DFT results

The reaction Ru(tmm)(CO)3 → Ru(tmm)(CO)2* + CO (Ru(tmm)(CO)3 = tricarbonyl(trimethylenemethane)ruthenium) on a-TiO2 with a surface OH coverage of 4.1 per nm² (1.46 nm² supercell) was studied in rev-vdW-DF2//r²SCAN+rVV10 (remark: not checked against measurements; one patch of a glass that a learned potential made), where its reaction energy (from the separated reactants to the adsorbed products) equals 0.68 eV, its reaction energy (from the separated reactants to the separated products) equals 0.94 eV, its reaction energy (from the separated reactants to the separated products, with the surface annealed) equals 0.85 eV and its desorption energy of the gaseous product equals 0.27 eV.

Within rev-vdW-DF2//r²SCAN+rVV10, the reaction O-H* + MoCl5 → O-MoCl4* + HCl at a full inhibitor layer of aniline (bound by aniline + OH* → C6H6N* + H2O; 4.2 per nm²), less one molecule per cell, on a-HfO2 with a surface OH coverage of 6.7 per nm² (1.19 nm² supercell) (remark: not checked against measurements; one patch of a glass that a learned potential made; other bonds change too) is found to have a reaction energy (from the separated reactants to the separated products) of -1.03 eV.

Within optB88-vdW//r²SCAN+rVV10, the reaction Ru(EtCp)* + H2 → RuH* + EtCpH on amorphous Si3N4 with 4.3 NH2 and 4.3 NH per nm², carrying the product of N-H* + Ru(EtCp)(dmpd) → N-Ru(EtCp)* + Hdmpd (1.16 nm² cell) (remark: not checked against measurements; its edge-sharing tetrahedra may be unusually reactive; one patch of a glass that a learned potential made; the precursor's own reaction is doubtful; the reference surface relaxed to a lower form; the slab has a lower form; the surface rearranged as it relaxed) is found to have a reaction energy (from the separated reactants to the adsorbed products) of 0.53 eV, a reaction energy (from the separated reactants to the separated products) of 3.12 eV and a desorption energy of the gaseous product of 2.59 eV.

The reaction O-SiH(NMe2)2* + OH → O-Si(NMe2)2(OH)* + H (ligand's substitution by a radical; following O-H* + SiH(NMe2)3 → O-SiH(NMe2)2* + HNMe2; the grafted Si is bonded to one O of the surface) on OH-terminated α-cristobalite SiO2(101), 4.9 single SiOH/nm² (1.63 nm² surface cell) was studied in r²SCAN+rVV10 (remark: not checked against measurements), where its reaction energy (from the separated reactants to the separated products) equals -1.61 eV, its reaction energy (from the separated reactants to the separated products, at the best site found) equals -1.91 eV, its reaction energy (from the separated reactants to the adsorbed products, before desorption) equals -1.80 eV and its desorption energy of the gaseous product equals 0.19 eV.